First-principles data

r2SCAN run on Mg2Au8Al (space group Immm) finished: average volume per atom = 17.6 Å^3/atom